Computed values

When a 2D sheet of bismuth selenide Bi3Se4 (R-3m) (1-layer) is calculated with LDA, the density of states within about 0.2 eV of the Fermi level is 0.327 states/eV per atom. We ran WC on the (111) surface of L12 TaCo3 (Pm-3m) (8.3 Å film) and found that its density of states within about 0.2 eV of the Fermi level is 1.580 states/eV per atom. When a (111) film of Ag (about 12 Å thick) is calculated with r²SCAN, the density of states within about 0.2 eV of the Fermi level is 0.268 states/eV per atom. When the (010) facet of titanium silicide TiSi (Cmmm) (t_film = 6.3 Å) is calculated with vdW-DF-cx, the density of states within about 0.2 eV of the Fermi level is 0.752 states/eV per atom. When NiCu5 (C2/m) is calculated with GGA-PBEsol, the density of states within about 0.2 eV of the Fermi level is 0.404 states/eV per atom. When the (010) facet of platinum palladium silicide PtPdSi2 (P21/m) (t_film = 5.4 Å) is calculated with GGA-PBE, the density of states within about 0.2 eV of the Fermi level is 0.430 states/eV per atom. We ran GGA-PBEsol on intermetallic MgPb2 (P-6m2) and found that its density of states within about 0.2 eV of the Fermi level is 0.485 states/eV per atom. When a slab cut parallel to the (100) plane of Ti2BC (slab thickness of about 9 Å, indexed in the ordered cell, Ti atoms nearest the surface replaced with Hf) is calculated with GGA-PBE, the density of states within about 0.2 eV of the Fermi level is 0.398 states/eV per atom. We ran GGA-PBEsol on intermetallic NiCu3(110) surface (Pmmm) (t_film = 8.3 Å) (remark: doubtful) and found that its density of states within about 0.2 eV of the Fermi level is 0.643 states/eV per atom. When rock-salt ScN(110) surface (t_film = 11.1 Å) is calculated with GGA-PBE, the density of states within about 0.2 eV of the Fermi level is 0.062 states/eV per atom. We ran GGA-PBE on intermetallic ZnIn2(101) surface (I4/mcm) (t_film = 10.8 Å) and found that its density of states within about 0.2 eV of the Fermi level is 0.510 states/eV per atom. When intermetallic TiAgAl2(110) surface (P4/mmm) (t_film = 6.1 Å) is calculated with r2SCAN+D3(BJ)-ATM, the density of states within about 0.2 eV of the Fermi level is 0.854 states/eV per atom. We ran GGA-PBE on intermetallic NiIr(110) surface (P4/mmm) (t_film = 7.5 Å) and found that its density of states within about 0.2 eV of the Fermi level is 1.758 states/eV per atom. When the (100) facet of palladium mercury cobalt oxide Pd2HgCoO4 (C2/m) (t_film = 17.7 Å) is calculated with LDA, the density of states within about 0.2 eV of the Fermi level is 0.648 states/eV per atom. When the (100) surface of WAlBi (I4mm) (3.5 Å film) is calculated with GGA-PBE, the density of states within about 0.2 eV of the Fermi level is 1.258 states/eV per atom. When the (010) facet of titanium molybdenum silicide TiMoSi2 (P-6m2) (t_film = 4.4 Å) is calculated with GGA-PBEsol, the density of states within about 0.2 eV of the Fermi level is 0.912 states/eV per atom.